GaAl2Sb3 (P2), In replacing Ga, 1-in-4 replacement; DFT-HSE06 (remark: doubtful: it includes the strain energy of another functional's geometry); substitutional energy 0.10 eV
Cu2HgSiS4 (Pmn2_1), Mo replacing Si, 1-in-4 replacement; PET-OMat-S (machine-learned potential); substitutional energy 1.34 eV
hexagonal gallium(III) sulfide, Te replacing Ga (site 1 of 2), 1-in-12 replacement; r2SCAN+SOC (remark: doubtful: it includes the strain energy of another functional's geometry); substitutional energy 3.38 eV
Mg2SnZnO4 (Pmm2), Cu replacing Zn, 1-in-4 replacement; PET-OMat-S+D3(BJ) (machine-learned potential); substitutional energy 1.94 eV
half-Heusler LuPtSb (F-43m), Pb replacing Sb, 1-in-8 replacement; DFT-HSE06 (remark: doubtful: it includes the strain energy of another functional's geometry); substitutional energy 1.12 eV
Sr2VPO7 (Cm), La replacing Sr, 1-in-6 replacement; DFT-r2SCAN; substitutional energy -0.34 eV
YCuS2 (P2_12_12_1), N replacing S (site 1 of 2), 1-in-16 replacement; DFT-HSE06 (remark: doubtful: it includes the strain energy of another functional's geometry); substitutional energy 3.20 eV
Hf3ZrSe3Te5 (P3m1), Bi replacing Te (site 1 of 5), 1-in-20 replacement; MS0 (remark: doubtful: it includes the strain energy of another functional's geometry); substitutional energy 1.57 eV